Simulation summary

| formula | case | functional | remark | result |
|---|---|---|---|---|
| the transition state of the gas-phase protolysis Al(CH3)3 + H2O2 → Al(CH3)2(OOH) + CH4 | singlet path | ωB97X-D3(BJ) | - | interatomic distance R(H-C) of the incipient bond 1.50 Å; Mayer bond order of the developing hydrogen–carbon bond 0.36 |
| transition state of the gas-phase silylation Pt(CH3)2(cod) + SiH4 → Pt(SiH3)(CH3)(cod) + CH4 | singlet path, step 1 of 2; cod: 1,5-cyclooctadiene | ωB97X-D3(BJ) | - | d(H–C) for the bond formed by the reaction 2.56 Å; Mayer bond order of the new H–C bond made by the reaction 0.00 |
| the product complex of the gas-phase protolysis Ni(CH2CHCH2)Cp + CH3OH → Ni(CH2CHCH2)(CH3O) + CpH | singlet | ωB97X-D3(BJ) | - | d(H–C) for the bond formed by the reaction 1.10 Å; Mayer bond order of the new H–C bond made by the reaction 0.91 |
| the gas-phase reaction Al(CH3CH(CH3)O)(CH3)2 + SiF(OH)(OSiH3)2 → Al(OSiF(OSiH3)2)(CH3CH(CH3)O)(CH3) + CH4 | second reactant: a molecular model of a silanol beside a fluoride; surface modeled: silica | ωB97X-D3(BJ) | - | H-C distance (new bond, second product) 1.10 Å; MBO of the newly formed H–C bond in product 2 1.00 |
| gas-phase reaction Ru(C2H5)Cp(CO)2 + Si(OH)4 → Ru(OSi(OH)3)(C2H5)(CO)2 + CpH | second reactant: a molecular model of a silanol, in a model with no Si-H; surface modeled: silica | ωB97X-D3(BJ) | - | H-C distance (new bond, second product) 1.11 Å; MBO of the newly formed H–C bond in product 2 0.92 |
| transition state of the gas-phase reaction Hf(N(CH3)2)3Cp + Si(OH)(NH2)3 → Hf(OSi(NH2)3)(N(CH3)2)3 + CpH | singlet path; second reactant: a molecular model of a silanol on nitride; surface modeled: silicon nitride | ωB97X-D3(BJ) | another of the model's groups binds in the highest saddle, which may lie too low | interatomic distance R(H-C) of the incipient bond 1.41 Å; Mayer bond order of the developing hydrogen–carbon bond 0.49 |
| product complex of the gas-phase silylation Mo(CH2CHCH2)Cp(CO)2 + SiH4 → Mo(SiH3)Cp(CO)2 + CH3CHCH2 | multiplicity = 1 | ωB97X-D3(BJ) | - | d(H–C) for the bond formed by the reaction 1.10 Å; Mayer bond order of the new H–C bond made by the reaction 0.96 |
| transition state for the gas-phase addition reaction MoO2Br2 + HCHO → Mo(HCOO)(OH)Br2 | step 2 of the 2-step path with 2S+1 = 1 | ωB97X-D3(BJ) | - | H-C bond length (bond that breaks during the reaction) 1.47 Å; bond order (Mayer) of the H–C bond broken on going from reactants to products 0.48; d(H–O) for the bond formed by the reaction 1.32 Å; Mayer bond order of the new H–O bond made by the reaction 0.44; d(C–O) for the bond formed by the reaction 1.33 Å; Mayer bond order of the new C–O bond made by the reaction 1.04 |
| transition state of the gas-phase reaction Hf(CH3)2Cp2 + SiF(OH)(OSiH3)2 → Hf(OSiF(OSiH3)2)(CH3)Cp2 + CH4 | singlet path; second reactant: a molecular model of a silanol beside a fluoride; surface modeled: silica | ωB97X-D3(BJ) | - | interatomic distance R(H-C) of the incipient bond 1.60 Å; Mayer bond order of the developing hydrogen–carbon bond 0.24 |
| the transition state of the gas-phase reaction Ru(EtCp)(dmpd) + Si(NH2)4 → Ru(NHSi(NH2)3)(dmpd) + EtCpH | singlet path; second reactant: a molecular model of an amino group; surface modeled: silicon nitride; EtCpH: 1-ethylcyclopentadiene, dmpd: 2,4-dimethylpentadienyl | ωB97X-D3(BJ) | another of the model's groups binds in the highest saddle, which may lie too low | interatomic distance R(H-C) of the incipient bond 1.31 Å; Mayer bond order of the developing hydrogen–carbon bond 0.58 |
| the reactant complex of the gas-phase protolysis Ir(C2H4)2Cp + HCOOH → Ir(C2H4)2(HCOO) + CpH | singlet | ωB97X-D3(BJ) | - | d(H–C) for the bond formed by the reaction 2.73 Å; Mayer bond order of the new H–C bond made by the reaction 0.03 |
| Rh(CH2CHCH2)3···HCOOH precursor complex on the gas-phase protolysis pathway to Rh(CH2CHCH2)2(HCOO) + CH3CHCH2 | multiplicity = 1 | ωB97X-D3(BJ) | - | d(H–C) for the bond formed by the reaction 2.41 Å; Mayer bond order of the new H–C bond made by the reaction 0.03 |
| the transition state of the gas-phase reaction HfCp2Cl2 + SiF(OH)(OSiH3)2 → Hf(OSiF(OSiH3)2)CpCl2 + CpH | singlet path; second reactant: a molecular model of a silanol beside a fluoride; surface modeled: silica | ωB97X-D3(BJ) | - | interatomic distance R(H-C) of the incipient bond 1.38 Å; Mayer bond order of the developing hydrogen–carbon bond 0.50 |
| gas-phase reaction Al(CH3)3 + Si(NH2)(OSiH3)3 → Al(NHSi(OSiH3)3)(CH3)2 + CH4 | second reactant: a molecular model of an amino group on oxide; surface modeled: silicon oxynitride | ωB97X-D3(BJ) | - | H-C distance (new bond, second product) 1.10 Å; MBO of the newly formed H–C bond in product 2 1.00 |
| the transition state of the gas-phase protolysis Ni(CH2CHCH2)2 + N2H4 → Ni(CH2CHCH2)(NH2NH) + CH3CHCH2 | singlet path | ωB97X-D3(BJ) | - | interatomic distance R(H-C) of the incipient bond 1.30 Å; Mayer bond order of the developing hydrogen–carbon bond 0.64 |
| the product complex of the gas-phase reaction Ru(EtCp)2 + Si(NH2)4 → Ru(NHSi(NH2)3)(EtCp) + EtCpH | singlet; second reactant: a molecular model of an amino group; surface modeled: silicon nitride; EtCpH: 1-ethylcyclopentadiene | ωB97X-D3(BJ) | - | d(H–C) for the bond formed by the reaction 1.10 Å; Mayer bond order of the new H–C bond made by the reaction 0.89 |